{"formula": "α-cristobalite SiO2(101) with 2.4 OSiMe3 and 2.4 OH per nm²", "case": "C atom (in a molecule with no bond to the surface; bonded to 3 H and Hf) of intact adsorbed Hf(MeCp)2Me(OMe), coverage 0.61 per nm²", "xc": "HSE06 ΔSCF on r2SCAN+rVV10 geometries", "remark": "its lab check passed, but had no case like this; one of several forms of this termination", "core-level C 1s binding energy (from the vacuum level of the adsorbate-free surface, calibrated to one measured line) [eV]": 287.52}